DFT results

Compound, Symmetry, Functional, Atomic volume [A^3/atom]
BiErO₄, C2/c, DFT-r2SCAN, 12.9
Ba2TmCu3O7, Pmmm, DFT-r2SCAN, 13.1